Computed values

## bare Rh(111), surface Rh atom (bonded to 9 Rh, and to P of the adsorbate; level with the adsorbate-free surface's top heavy atom; one of 2 alike) beside reacted PCl3 (split into P (on Rh) and 3 × Cl (on Rh)), coverage 1.01 per nm²
r2SCAN ΔSCF on r2SCAN+rVV10 geometries results
remark: its lab check passed, but had no case like this; other products may be lower
Rh 3d5/2 core-electron binding energy (CEBE) from EF on a scale anchored to one measured line: 307.06 eV
Rh 3d5/2 relative binding energy (substrate line set to zero): -0.16 eV
initial-state contribution to the Rh 3d5/2 core-level shift relative to the substrate peak: -0.35 eV
final-state (screening) contribution to the Rh 3d5/2 binding energy shift from the substrate line: 0.19 eV